| crystal | symmetry | functional | result |
|---|---|---|---|
| W5As4 | I4/m | r2SCAN meta-GGA | field gradient Vzz (As) 14.0 ×10²¹ V/m²; field gradient's asymmetry (As) 0.68; quadrupole coupling size (As) 105 MHz; highest NQR line (As) 56.7 MHz |
| GdScH2Br4 | P-6m2 | r2SCAN+rVV10 | mean spins with what they induce (Gd) 7 μB |